DFT results

1. rhombohedral Co2 Fe1 O6 Sn1 [No. 146]: r²SCAN+U vibrational free energy F_vib at T = 50 K 70 meV per atom, vibrational free energy F_vib at T = 100 K 69 meV per atom, vibrational free energy F_vib at T = 200 K 63 meV per atom, vibrational free energy F_vib at T = 298 K 49 meV per atom, vibrational free energy F_vib at T = 600 K -28 meV per atom, vibrational free energy F_vib at T = 1000 K -186 meV per atom